Simulation summary

Ni6FeZr in P4/mmm, #123 was studied in r2SCAN, where its bulk modulus equals 195 GPa.
Within PET-OMat-S (machine-learned potential), Ni4BGe in P4/mmm (on the lattice of Ni4BSi) is found to have a bulk modulus of 226 GPa.